DFT results

formula	space group	system	theory	remark	magnetization M [μ_B/atom]	measured
GdCuO2	P63/mmc	at 4.5 GPa	HSE06	-	1.75	-
trigonal Co₃Ag₂Ru₃	P3m1, no. 156	at the lattice parameters of Co₃Ag₂Cu₃	HSE12s	-	1.44	-
orthorhombic TiCrSn₂O₈	Immm, no. 71	-	optB88-vdW+U	-	0.17	-
cubic ZrFe₄Au	F-43m, no. 216	(001) in-plane biaxial strain of -0.5%	r2SCAN+rVV10	-	1.53	-
trigonal VW₃Se₇Te	P3m1, no. 156	-	r2SCAN+SOC	-	0.08	-
Mn4ZnGa3Ge4	Amm2	-	r²SCAN	-	1.05	-
Ta2Mn	I4/mcm	-	HISS	-	0.58	-
tetragonal LaFe₂Ga₂	I4/mmm, no. 139	-	HSE06	-	1.18	-
hexagonal FeGe	P6/mmm, no. 191	-	WC	-	0.69	FeGe (B20, P213): saturation moment per atom 0.5 μB (bulk, field-saturated helimagnet)
VRuCuZn	F-43m	-	HSEsol	-	0.46	-
FeBe3	P4/mmm	-1.6% uniaxial strain along [110]	GGA-PBEsol	not the ground state	0.00	-
BaRuF6	R-3m	-	optPBE-vdW	-	0.25	-
rhombohedral Ba₂OsBiO₆	R-3, no. 148	-1.5% [1-100] uniaxial strain	r²SCAN	not the ground state	0.30	-
Ir2Co5NiGe4	Fmm2	-	MGGAC	-	0.57	-
trigonal CaMn₂P₂	P-3m1, no. 164	-	r2SCAN+SOC	-	1.22	-
orthorhombic RuNO₂F₆	Cmmm, no. 65	external pressure of 4.5 GPa	r2SCAN+rVV10	-	0.30	-